CH3CH(C)CH3* on Al/Ni-terminated NiAl(110) by RPBE//rev-vdW-DF2 (remark: the same calculation in rev-vdW-DF2 missed its lab check) -> formation energy with CH4(g) and H2(g) as reference states 4.40 eV
indium phosphide, Al_{In}, uncharged defects, concentration 1×10^20 cm^-3 by r²SCAN + T-matrix and Boltzmann transport (remark: this method missed its lab check) -> average inverse relaxation time for phonon-defect scattering at 0.5 THz (mass term only) 0.029 ns⁻¹, average inverse relaxation time for phonon-defect scattering at 1 THz (mass term only) 0.52 ns⁻¹, average inverse relaxation time for phonon-defect scattering at 1.5 THz (mass term only) 3.4 ns⁻¹, average inverse relaxation time for phonon-defect scattering at 2 THz (mass term only) 16 ns⁻¹, average inverse relaxation time for phonon-defect scattering at 3 THz (mass term only) 89 ns⁻¹